Calculated properties

HISS run on InBi [P4/nmm] (remark: doubtful: it relaxed to a cell whose proportions differ from the given one's by over 8%) finished: density of states within about 0.4 eV of the Fermi level = 0.223 states/eV per atom
DFT-PBEsol run on PtNiMg₄S₈ [C2/m] finished: density of states within about 0.4 eV of the Fermi level = 0.360 states/eV per atom, energy of mixing from Mg2NiS4 and Mg2PtS4 in the Imma structure = -0.740 meV/atom
WC run on Hf2WSi3C6 [P3m1] finished: density of states within about 0.4 eV of the Fermi level = 0.216 states/eV per atom
r2SCAN-L run on Y3Ag2Al [P4/mmm], Zn substituting for Ag, 1 in 8 finished: density of states within about 0.4 eV of the Fermi level = 0.721 states/eV per atom
SCAN run on GaNi₂Mg₃ [Fd3̄m] finished: density of states within about 0.4 eV of the Fermi level = 0.445 states/eV per atom
r2SCAN-L run on In₂AuNiPd [P3m1] finished: density of states within about 0.4 eV of the Fermi level = 0.473 states/eV per atom
LDA (VWN) run on WZr₂Si₂ [P4/mbm] finished: density of states within about 0.4 eV of the Fermi level = 0.392 states/eV per atom
BLYP run on ordered Mg₀.₇₅Zn₀.₂₅Pt [Fmmm] finished: density of states within about 0.4 eV of the Fermi level = 0.212 states/eV per atom